Computed values

Formula  Case  Theory  Remark  Result
amorphous In-Ga mixed oxide with a molar In-to-Ga ratio of 1:1  Ga atom (bonded to 4 O; 2.36 Å from the defect) at interstitial H (charge -1; as a hydroxyl; nearest metals Ga at 2.4 Å, In at 2.7 Å, In at 2.8 Å, Ga at 3.0 Å and Ga at 3.1 Å)  LAK on r²SCAN geometries  such values missed their lab check; a learned potential made the glass; it may ionize in a larger cell; metals trap two of the electrons, and in HSE06 such forms are almost never as stable as charge +1  quadrupole coupling C_Q of ⁷¹Ga 26.0 MHz
amorphous indium gallium zinc oxide with an atomic ratio of In:Ga:Zn = 3:2:1  Ga atom (neighbours O at 1.83, 1.85 and 1.91 Å; H at 1.59 Å; nearest metal Zn at 3.08 Å; 1.59 Å from the defect) at interstitial H (charge -1; as H on metal; nearest metals Ga at 1.6 Å, In at 2.3 Å, Zn at 2.7 Å, In at 2.8 Å and In at 3.3 Å)  HSE06 on r²SCAN geometries  such values missed their lab check; a learned potential made the glass; usually not the lowest form at this charge  quadrupole coupling C_Q of ⁷¹Ga 20.0 MHz; field-gradient asymmetry η 0.27